Calculated properties

Co2As2O7 (space group P-31m) was studied in r2SCAN+U, where its density equals 4.23 g/cm^3 and its E_compound − E_competing phases equals 35 meV per atom.
Within r2SCAN, AlGe (space group Cmcm) is found to have a density of 4.21 g/cm^3, an E_compound − E_competing phases of 17 meV per atom, a cohesive energy of 3.72 eV/atom and an electronic DOS g(EF) of 0.20 per eV per atom.
CaHgTe2 (space group P-421m) was studied in r2SCAN+rVV10, where its density equals 6.60 g/cm^3 and its cohesive energy equals 2.95 eV/atom.
Within r2SCAN, Be2 Fe1 Pt1 (space group I4/mmm) is found to have a density of 10.47 g/cm^3, an E_compound − E_competing phases of 63 meV per atom, a cohesive energy of 4.91 eV/atom and an electronic DOS g(EF) of 0.14 per eV per atom.
Within r2SCAN, B2 Ru3 Ti1 (space group C2/m) is found to have a density of 9.19 g/cm^3, an E_compound − E_competing phases of 43 meV per atom, a cohesive energy of 6.51 eV/atom and an electronic DOS g(EF) of 0.36 per eV per atom.
Within r2SCAN, CaMn3Ge (space group P4/nmm) is found to have a density of 4.95 g/cm^3, an E_compound − E_competing phases of 17 meV per atom, a cohesive energy of 3.48 eV/atom and an electronic DOS g(EF) of 0.05 per eV per atom.
Within r2SCAN, Al2 B4 Cr1 Mn3 (space group Pmm2) is found to have a density of 5.51 g/cm^3, an E_compound − E_competing phases of 18 meV per atom, a cohesive energy of 4.89 eV/atom and an electronic DOS g(EF) of 0.35 per eV per atom.
Cu5 Sb3 Th1 (space group P4/nmm) was studied in r2SCAN+rVV10, where its density equals 9.27 g/cm^3, its E_compound − E_competing phases equals 208 meV per atom, its cohesive energy equals 4.05 eV/atom and its electronic DOS g(EF) equals 0.33 per eV per atom.
Within r2SCAN+rVV10, silicon disulfide (SiS2) (space group Fd-3m) is found to have a density of 2.94 g/cm^3 and a cohesive energy of 4.29 eV/atom. Experimentally, SiS2 (Ibam) has a cohesive energy of 4.21 eV per atom (heats of formation). Experimentally, SiS2 (orthorhombic, Ibam) has a density of 2.02 g/cm³.
Nb1 Sb1 Se4 (space group P2/m) was studied in r2SCAN+rVV10, where its density equals 5.79 g/cm^3, its cohesive energy equals 3.99 eV/atom and its electronic DOS g(EF) equals 0.21 per eV per atom.
Within r2SCAN+rVV10, As2 Se5 Si1 (space group P2_1/c) is found to have a density of 4.42 g/cm^3, an E_compound − E_competing phases of 9 meV per atom and a cohesive energy of 3.32 eV/atom.
CuAl2SbO6 (space group P63/mcm) was studied in r2SCAN+rVV10, where its density equals 4.73 g/cm^3, its E_compound − E_competing phases equals 329 meV per atom and its cohesive energy equals 5.18 eV/atom.